First-principles data

## trigonal ZnBaS₂O₈ (P3̄)
PBEsol results
average electron effective mass: 0.54 m_0

## Ga4Al2AsSb5 (C2)
TASK results
average electron effective mass: 0.17 m_0